Calculated properties

## NaMg4PAs2 (P4/mmm)
PBEsol results
remark: doubtful
ε$_∞$ (isotropic average): 8.856
orientationally averaged refractive index in the long-wavelength limit: 2.976